RPBE-D3//r2SCAN+rVV10 gives atomic H on the bare (-111) surface of monoclinic HfO2 (coverage of 0.76 × 10¹⁴ cm⁻²) (remark: not checked against measurements) an adsorption energy (negative if bound) of -1.15 eV and an adsorption energy (against half a free H2 molecule) of 1.13 eV.